Computed values

| Formula | Symmetry | Theory | Result |
|---|---|---|---|
| Cu on Cu(100), at 400 K and 4 ML/s | - | PBE hop and exchange barriers with kinetic Monte Carlo | atoms swapped into the seed 0.0 % |
| Cu2Be2Te3 | I-4m2 | HSE06+D3 | calculated band gap 1.4 eV |